According to r2SCANh, F4 K1 La1 (space group P4/mmm) has a calculated smallest direct gap of 8.80 eV, a volumetric mass density of 4.12 g/cm³ and a signed distance to the hull of all other phases (positive above) of 19 meV/atom. At the r2SCAN+U level, Au1 Co1 F6 (space group P-1) shows a highest magnetic moment on any atom of 2.97 Bohr magnetons, a magnetic polarization J of 0.00 T and an E(lowest non-FM order) − E(FM) of -1 meV per magnetic atom.